DFT results

| compound | symmetry | system | functional | remark | result |
|---|---|---|---|---|---|
| TlSnCl3 | P-1 | Ga substituting for Sn, 1 in 6 | rVV10 | - | theoretical largest energy gap near the Fermi level 1.145 eV; theoretical E_gap (HOMO-LUMO) 0.244 eV |
| Ca2SnSe4 | Cmmm | neutral Sn interstitial, 28-atom cell, from the pure elements | HSE06 | doubtful: it includes the strain energy of another functional's geometry | energy of formation -0.04 eV |